Computed values

formula & space group & system & functional & remark & electron affinity [eV] & experimental value \\
\hline
ordered Hg0.5Zn0.5Se & P63mc & (10-10)-oriented surface, 10.8 Å film & r2SCAN+D3(BJ) & - & 4.7 & - \\
Bi2Sb2Se3Te3 & Cm & sheet, 1 layer & r2SCAN+D3(BJ)-ATM & doubtful & 4.7 & - \\
CdF2 & - & (111)-oriented slab, about 10 Å thick, with Br for the outermost F & DFT (PBEsol) & - & 5.2 & - \\
rhombohedral CrCl3 & - & 2D sheet, 2 layers & rev-vdW-DF2 & - & 5.0 & - \\
rock-salt ScN & Fm-3m & (110) surface, 6.4 Å film & DFT (PBEsol) & - & 2.6 & - \\
Sr2TiSnO6 & I4/m & (100) surface, 11.2 Å film & DFT (PBEsol) & - & 3.6 & - \\
LiAgF2 & Pmn21 & (100) surface, 7.8 Å film & rSCAN & - & 4.6 & - \\
γ-TeO2 & P212121 & (001) surface, 17.6 Å film & DFT (PBE) & - & 3.9 & - \\
ordered Cd0.5Zn0.5S & R3m & (11-20)-oriented surface, 11.8 Å film & DFT (PBEsol) & - & 4.2 & - \\
Mg2Si & Fm-3m & (110)-oriented surface, 8.9 Å film & PBE+D3(BJ) & - & 3.3 & - \\
ordered Ge0.5Si0.5O2 & I41md & (110)-oriented surface, 8.6 Å film & DFT (PBEsol) & - & 5.4 & - \\
ordered Cs0.5K0.5HF2 & I422 & (100)-oriented surface, 5.9 Å film & DFT (PBEsol) & doubtful: the cells may differ in a second way, such as a distortion that only some of them made, so their differences needn't come from the stated change & 1.2 & - \\
AlLaTe3 & I-4m2 & (100)-oriented surface, 4.4 Å film & DFT (PBEsol) & - & 4.2 & - \\
ordered Ga0.5Al0.5P & P3m1 & (11-20)-oriented surface, 5.8 Å film & HSE06@PBE & - & 4.3 & - \\
ordered In0.5Ga0.5Se & Cm & 2D sheet, 1 layer & PBE+D3(BJ) & doubtful & 4.2 & - \\
NaBH4 & P42/nmc & (001) surface, 5.8 Å film & DFT-LDA & - & 0.7 & - \\
GaIn2Sb2As & Cm & (010)-oriented surface, 4.5 Å film & HSE06+D3(BJ) & - & 3.5 & - \\
baddeleyite-type TiO2 & - & (001)-oriented surface, 9.9 Å film & HSE06 hybrid DFT & - & 4.3 & TiO2 (rutile, P42/mnm): electron affinity = 3.9 eV (approximate) \\
rhombohedral GaLaO3 & - & (11-20)-oriented surface, 5.5 Å film & revPBE+D3(BJ) & - & 2.5 & - \\
SnBa2O4 & I4/mmm & (001)-oriented surface, 6.7 Å film & DFT (PBE) & - & 1.4 & - \\
TiBrCl & P4/nmm & (100) surface, 6.9 Å film & DFT (PBE) & - & 3.5 & - \\
PbFI & - & Bi substituting for Pb in a sheet, under +1.5% of biaxial strain in its plane, 1 in 8 & HSE06 hybrid DFT & doubtful & 4.2 & - \\
ordered Sc0.5Al0.5N & - & (11-20)-oriented slab, about 9 Å thick ({110} on the underlying cubic axes), with In for the outermost Al & DFT (PBEsol) & - & 3.3 & - \\
AlGaInN3 & P21 & (100)-oriented surface, 9.8 Å film & PBE0@PBE & - & 3.5 & - \\
BCT-ZnO & - & (110)-oriented surface, 13.7 Å film & r2SCAN+D3(BJ) & - & 4.6 & ZnO (wurtzite, P63mc): electron affinity = 4.35 eV \\
ordered CdS0.4Se0.4Te0.2 & I-4m2 & (100)-oriented surface, 8.6 Å film & DFT (PBE) & - & 4.1 & - \\
ordered Hg0.5Zn0.5Se0.5Te0.5 & R3m & (11-20)-oriented surface, 6.4 Å film & DFT (PBE) & - & 3.5 & - \\
ZnK4P2 & R-3m & (11-20)-oriented surface, 11.3 Å film & DFT (PBE) & - & 2.1 & - \\
CsCl-type CsI & Pm-3m & (110)-oriented surface, 15.9 Å film & DFT (PBEsol) & - & 1.5 & CsI (Pm-3m): electron affinity = 0.1 eV \\
rutile SnO2 & - & (001)-oriented surface, 8.0 Å film & DFT (PBEsol) & - & 5.9 & SnO2 (rutile, P42/mnm): electron affinity = 4.5 eV (approximate, from conduction band minimum versus vacuum) \\
InGaAlAs3 & P3m1 & (11-20) surface, 4.1 Å film & DFT-LDA & - & 3.9 & - \\
P2Te3 & Pnma & (010)-oriented surface, 3.8 Å film & DFT-LDA & - & 4.0 & - \\